Simulation summary

ZIS (I-4, No. 82) by SevenNet-l3i5 (machine-learned potential) → lowest zone-center optical phonon frequency (negative if imaginary) 77.61 cm⁻¹
inverse spinel magnesium orthostannate (Imma, No. 74), shear strain of +4.5% between the [010] and [001] directions by PBE+D3 → strain energy 7.120 meV/atom, shear stress component 4.185 GPa
purple plague (AuAl2) (Fm-3m, No. 225), lattice fixed to that of AuGa2 by r2SCAN+D4 → elastic stiffness c44 55.75 GPa, Poisson's ratio (Voigt–Reuss–Hill average) 0.308, longitudinal sound speed in the polycrystalline material 4.608 km s⁻¹, speed of sound (shear waves, polycrystal) 2.425 km s⁻¹, Debye temperature (elastic) 304.4 K [experiment: unstrained AuAl2 (CaF2 type, Fm-3m): Debye temperature 297 K (calorimetric, from 1.4-4.2 K heat capacity, low-temperature calorimetry)]
lanthanum pentanickel (P6/mmm, No. 191), lattice fixed to that of LuNi5 by DFT-LDA → DOS within ~0.2 eV of E_F 1.193 states/eV per atom, maximum spin magnetic moment on a single atom 0.000 μ_B
eta2-AlCu, uniaxial ε_[001] = +4.5%, ε_⊥ = 0 by MACE-MPA-0 (machine-learned potential) → strain energy 13.98 meV/atom, longitudinal stress in uniaxial tension (+) or compression (−) 6.604 GPa
Ru6PdNiSi4 (Pm, No. 6), (001) in-plane biaxial strain of -1.5% by DFT (PBE) → DOS within ~0.4 eV of E_F 0.803 states/eV per atom, strain energy 5.540 meV/atom, mean in-plane stress σ_∥ (positive = tensile) -4.485 GPa
MoFeCo2P2 (P-62m, No. 189), +3% uniaxial deformation along [0001] by DFT (PBE) → unit-cell parameter a 5.723 Å, unit-cell edge length c 7.436 Å, ρ 7.831 g/cm3, mean NN distance 2.232 Å, minimum first-shell distance around P 2.163 Å, longest P bond length in the first coordination shell 2.614 Å
NiCu5 (P4/mmm) by RPBE → DOS within ~0.2 eV of E_F 0.515 states/eV per atom
dipotassium sodium hexafluoroaluminate (Fm-3m, No. 225), (111) in-plane biaxial strain of +0.75% by DFT (PBE) → calculated smallest direct gap 6.780 eV
Pt3Au (Pm-3m, No. 221) by DFT (PBE) (remark: without LO-TO splitting) → highest-frequency Γ mode without LO–TO splitting 173 cm⁻¹
wurtzite SiGe (P63mc, No. 186), (0001) in-plane biaxial strain of +4.5% by SCAN → volume per atom 23 A^3/atom
PbSi3Ge4 (Pm, No. 6) by DFT (PBEsol) → calculated E_g 0.0 eV
Re2N3F3 (C2, No. 5), +0.75% uniaxial deformation along [001] by PET-MAD-S 1.6 (machine-learned potential) → volume per atom 13 A^3/atom
Ni2OSCl2 (Pmm2) by revTPSS (remark: doubtful: it includes the strain energy of another functional's geometry) → ΔE_f -0.4 eV per atom
GeSSe (P3m1, No. 156), -0.5% uniaxial deformation along [1-100] by PBE+D3(BJ) → mean lateral strain ε_lat 0.198 %
GaAl2PAs2 (P3m1, No. 156), +1% uniaxial deformation along [0001] by DFT (PBEsol) → volume per atom 22 A^3/atom
K2CaNI (P4/mmm) by DFT (PBE) → K_0 20 GPa
NaMgAs (P4/nmm, No. 129), (001) in-plane biaxial strain of +2.4% by DFT (PBE) → lowest zone-center optical phonon frequency (negative if imaginary) 56.41 cm⁻¹
InGaPAs (R3m, No. 160), (0001) in-plane biaxial strain of +1.5% by DFT (PBE) → calculated E_g 0.1 eV
WTaIr2Co4 (Amm2, No. 38) by PW91 → DOS within ~0.2 eV of E_F 0.756 states/eV per atom, spin polarisation of the electronic states near the Fermi level 6.11 %, maximum spin magnetic moment on a single atom 0.252 μ_B
B2NP (R3m) by AM05 → volume per atom 9 A^3/atom
Li2InSn (Fm-3m), at 8 GPa by PET-OMAD-S (machine-learned potential) → volume per atom 16 A^3/atom
WCrO6 (P4/mmm, No. 123) by PET-OMat-S (machine-learned potential) → elastic stiffness c44 57.49 GPa
ZnSnCl6, sheet, on the lattice of ZnGeCl6 by DFT (PBEsol) → ionization potential (IP) 7.7 eV